formula; space group; case; functional; remark; result
Cu2ZnSiS2Te2; C2; +1.5% equibiaxial strain in (001); r²SCAN; without LO-TO splitting; highest Γ-point phonon frequency 446 1/cm
TaAuAl; P4/nmm; -; PET-OMat-S (machine-learned potential); without LO-TO splitting; highest Γ-point phonon frequency 255 1/cm
Ca4Zn; I4/mmm; -; PET-OMAD-S (machine-learned potential); -; lowest optical-branch frequency at the BZ center (negative for an imaginary mode) 65.36 1/cm
RbNa2P; Fm-3m; -; HSE; -; "D_calc 2.715 g/cm^3; nearest-neighbor distance averaged over all atoms 3.184 Å; unit-cell edge length a 7.352 Å; mean distance between the sodium site and the 8 closest atoms 3.184 Å"
Cs3NaMoWO8; P3m1; -; r²SCAN; doubtful; hole effective mass mh* harmonically averaged over directions 4.153 mₑ
Hf2Si; I4/mcm; -1.2% equibiaxial strain in (001); HSEsol; -; volume 18.0 Å3/atom
Pb4S2SeTe; Cm; -; HSE; -; calculated band gap Eg 1.45 eV
NaCu4P3; R-3m; -; HSE03; -; calculated band gap Eg 0.00 eV